{"formula": "ionizing electron–Sc(OAc)₃ collision in the gas phase that yields the Sc(OAc)₂ cation, a neutral OAc fragment and 2 free electrons", "xc": "PBE0-D3(BJ)//ωB97X-D3(BJ)", "remark": "not checked against measurements", "thermochemical threshold energy at 0 K [eV]": 11.06}
{"formula": "gas-phase dissociative electron attachment e⁻ + AlCl₂(hmds) → AlCl₂⁻ + hmds", "case": "hmds: bis(trimethylsilyl)amido", "xc": "r2SCAN-D4//ωB97X-D3(BJ)", "remark": "not checked against measurements", "thermochemical threshold energy at 0 K [eV]": 2.48}
{"formula": "gas-phase ion-pair formation e⁻ + GaCl2(SMe) → GaCl2⁻ + SMe⁺ (rearranged) + e⁻", "xc": "PBE0-D3(BJ)//ωB97X-D3(BJ)", "remark": "not checked against measurements", "thermochemical threshold energy at 0 K [eV]": 8.22}
{"formula": "gas-phase dissociative ionization e⁻ + Ti(NEt2)4 → Ti(NEt2)3 + NEt2⁺ (rearranged) + 2 e⁻", "xc": "ωB97M-V//ωB97X-D3(BJ)", "remark": "not checked against measurements", "thermochemical threshold energy at 0 K [eV]": 8.28}
{"formula": "gas-phase ion-pair formation e⁻ + AlMe2(hmds) → AlMe2⁺ + hmds⁻ + e⁻", "case": "hmds: bis(trimethylsilyl)amido", "xc": "B2GP-PLYP-D3(BJ)//ωB97X-D3(BJ)", "remark": "not checked against measurements", "thermochemical threshold energy at 0 K [eV]": 8.43}
{"formula": "loss of Cl⁻ from MoCl₅(NH₂) on gas-phase electron attachment to leave neutral MoCl₄(NH₂)", "xc": "CCSD(T)//ωB97X-D3(BJ)", "remark": "not checked against measurements; some of this molecule's thresholds have a large triples correction", "thermochemical threshold energy at 0 K [eV]": -2.30}
{"formula": "loss of Cl⁻ from ZrCl₄(CO) on gas-phase electron attachment to leave neutral ZrCl₃(CO)", "xc": "CCSD(T)//ωB97X-D3(BJ)", "remark": "not checked against measurements", "thermochemical threshold energy at 0 K [eV]": 1.09}
{"formula": "process ZrCl₃(NiPr₂)(g) + e⁻ → ZrCl₃(g) + NiPr₂⁺(g, rearranged) + 2e⁻", "xc": "r2SCAN-D4//ωB97X-D3(BJ)", "remark": "not checked against measurements", "thermochemical threshold energy at 0 K [eV]": 8.51}
{"formula": "gas-phase ion-pair formation e⁻ + Pt(OH)(dmap) → Pt(OH)⁻ + dmap⁺ (rearranged) + e⁻", "case": "dmap: 1-dimethylamino-2-propoxo", "xc": "B2GP-PLYP-D3(BJ)//ωB97X-D3(BJ)", "remark": "not checked against measurements", "thermochemical threshold energy at 0 K [eV]": 6.65}
{"formula": "gas-phase dissociative ionization e⁻ + Hf(NMe2)(OEt) → Hf(OEt) + NMe2⁺ (rearranged) + 2 e⁻", "xc": "ωB97M-V//ωB97X-D3(BJ)", "remark": "not checked against measurements", "thermochemical threshold energy at 0 K [eV]": 9.58}
{"formula": "gas-phase dissociative ionization e⁻ + Nb(iPr)F4 → Nb(iPr)F3⁺ + F + 2 e⁻", "xc": "ωB97M-V//ωB97X-D3(BJ)", "remark": "not checked against measurements", "thermochemical threshold energy at 0 K [eV]": 12.48}
{"formula": "gas-phase dissociative electron attachment e⁻ + NiH(iPr-amd) → NiH + iPr-amd⁻", "case": "iPr-amd: N,N'-diisopropylacetamidinato", "xc": "r2SCAN-D4//ωB97X-D3(BJ)", "remark": "not checked against measurements", "thermochemical threshold energy at 0 K [eV]": 1.44}
{"formula": "gas-phase dissociative ionization e⁻ + LaCp2H → LaCpH⁺ + Cp + 2 e⁻", "xc": "B2GP-PLYP-D3(BJ)//ωB97X-D3(BJ)", "remark": "not checked against measurements", "thermochemical threshold energy at 0 K [eV]": 9.50}
{"formula": "gas-phase dissociative ionization e⁻ + PMe2(SiMe3) → PMe(SiMe3) + CH3⁺ + 2 e⁻", "xc": "PBE0-D3(BJ)//ωB97X-D3(BJ)", "remark": "not checked against measurements", "thermochemical threshold energy at 0 K [eV]": 12.96}
{"formula": "the gas-phase ion-pair formation e⁻ + AlCl2(hmds) → AlCl2⁻ + hmds⁺ (rearranged) + e⁻", "case": "hmds: bis(trimethylsilyl)amido", "xc": "r2SCAN-D4//ωB97X-D3(BJ)", "remark": "not checked against measurements", "thermochemical threshold energy at 0 K [eV]": 8.25}
{"formula": "the gas-phase ion-pair formation e⁻ + Fe(CO)3(NH3) → Fe(CO)2(NH3)⁻ + CO⁺ + e⁻", "xc": "CCSD(T)//ωB97X-D3(BJ)", "remark": "not checked against measurements; some of this molecule's thresholds have a large triples correction; spin-contaminated; a ground state's spin is unsure", "thermochemical threshold energy at 0 K [eV]": 15.24}
{"formula": "gas-phase ion-pair formation e⁻ + Sb(OH)(OiPr)2 → Sb(OiPr)2⁺ + OH⁻ + e⁻", "xc": "B2GP-PLYP-D3(BJ)//ωB97X-D3(BJ)", "remark": "not checked against measurements", "thermochemical threshold energy at 0 K [eV]": 8.67}
{"formula": "gas-phase dissociative ionization e⁻ + Co(CO)(NO)(PMe3) → Co(NO)(PMe3)⁺ + CO + 2 e⁻", "xc": "r2SCAN-D4//ωB97X-D3(BJ)", "remark": "not checked against measurements; a ground state's spin is unsure", "thermochemical threshold energy at 0 K [eV]": 8.11}
{"formula": "gas-phase dissociative electron attachment e⁻ + Nb(O)HEt2 → Nb(O)HEt + C2H5⁻", "xc": "PBE0-D3(BJ)//ωB97X-D3(BJ)", "remark": "not checked against measurements", "thermochemical threshold energy at 0 K [eV]": 3.15}
{"formula": "gas-phase dissociative ionization e⁻ + Hf(NH2)3(NMe2) → Hf(NH2)3 + NMe2⁺ (rearranged) + 2 e⁻", "xc": "PBE0-D3(BJ)//ωB97X-D3(BJ)", "remark": "not checked against measurements", "thermochemical threshold energy at 0 K [eV]": 9.76}
{"formula": "gas-phase dissociative ionization e⁻ + Ti(MeCp)H3 → Ti(MeCp)H2⁺ (rearranged) + H + 2 e⁻", "xc": "ωB97M-V//ωB97X-D3(BJ)", "remark": "not checked against measurements; unsure, as CCSD(T) disagrees", "thermochemical threshold energy at 0 K [eV]": 8.62}
{"formula": "gas-phase dissociative electron attachment e⁻ + SeMe(NHtBu) → Se(NHtBu)⁻ + CH3", "xc": "ωB97M-V//ωB97X-D3(BJ)", "remark": "not checked against measurements", "thermochemical threshold energy at 0 K [eV]": 0.90}
{"formula": "gas-phase dissociative ionization e⁻ + HfF3(NMe2) → HfF3 + NMe2⁺ (rearranged) + 2 e⁻", "xc": "CCSD(T)//ωB97X-D3(BJ)", "remark": "not checked against measurements", "thermochemical threshold energy at 0 K [eV]": 9.90}
{"formula": "gas-phase dissociative electron attachment e⁻ + La(NH2)(OEt)2 → La(OEt)2⁻ + NH2", "xc": "B2GP-PLYP-D3(BJ)//ωB97X-D3(BJ)", "remark": "not checked against measurements", "thermochemical threshold energy at 0 K [eV]": 3.18}